Calculated properties

With HSE06 hybrid DFT, we obtain for Be on Al's site next to Ti on Al's site in wurtzite AlN (space group P63mc) (charge -1, spin 1/2, about Cs symmetry, nucleus: Al with 4 N at 1.85 to 1.90 Å, 3.22 Å from the atom with the most spin, mean of 2 alike) (remark: the isotropic part lacks core polarization) an aluminum-27 A-tensor principal value closest to zero of 7.32 MHz, a ²⁷Al principal hyperfine constant Aii (middle in magnitude) of 8.13 MHz and a largest-magnitude principal value of the ²⁷Al hyperfine tensor of 10.3 MHz.

With HSE06 on r2SCAN+rVV10 geometries, we obtain for Ba/Hf co-doped CaTiO₃ perovskite (4 Ba replacing Ca and 4 Hf replacing Ti per 8 f.u.) (one SQS supercell relaxed to zero stress, P1 symmetry) (remark: not checked against measurements) a calculated energy band gap of 4.14 eV.